{"formula": "Mg8Pd2Sn3", "sg": "Cmmm", "xc": "DFT (r2SCAN)", "lattice parameter a [Å]": 8.819, "unit cell dimension b [Å]": 13.71, "unit cell dimension c [Å]": 4.784, "volumetric mass density [g cm⁻³]": 4.385, "average nearest-neighbor distance [Å]": 2.784, "shortest interatomic contact [Å]": 2.721}
{"formula": "Bi4 La8 Sn1 Te3", "sg": "R-3m", "case": "point defect Mo_{Bi} (site 1 of 2), on 1 of 8 sublattice sites", "xc": "hybrid DFT (HSE06)", "mean density of states in a window of roughly ±0.4 eV centred on EF [states/eV per atom]": 0.309}
{"formula": "Ta2 Ti1", "sg": "I4/mmm", "case": "(1 1 0) facet, 13.9 Å thick layer", "xc": "hybrid DFT (HSE06)", "calculated VBM–CBM gap [eV]": 0.0}
{"formula": "As2 Cu2 U1", "sg": "P-3m1", "case": "point defect Pt_{Cu}, on 1 of 12 sublattice sites", "xc": "SevenNet-0 (machine-learned potential)", "substitution energy E_sub [eV]": -0.7}
{"formula": "BaSrFeO4", "sg": "Cmcm", "case": "neutral Sr vacancy, 28-atom cell", "xc": "DFT-PBEsol", "mean density of states in a window of roughly ±0.4 eV centred on EF [states/eV per atom]": 0.196, "spin polarization near EF [%]": 2.89, "net spin magnetisation per cell [μB]": 13.47, "largest atomic spin magnetic moment [μB]": 2.544}
{"formula": "Al1 Cd3 In1 O6", "sg": "R3m", "xc": "r2SCAN-L", "calculated largest eigenvalue gap in the neighborhood of the Fermi level [eV]": 0.262, "calculated highest occupied to lowest unoccupied eigenvalue gap [eV]": 0.262}
{"formula": "C5 Hf1 Ti3 W1", "sg": "R3m", "xc": "DFT (r2SCAN)", "lattice parameter a [Å]": 3.107, "unit cell dimension c [Å]": 38.11}
{"formula": "LaPt4CuGa2", "sg": "R-3m", "case": "(11-20) surface, 8.5 Å film", "xc": "hybrid DFT (HSE06)", "work function Φ [eV]": 4.4}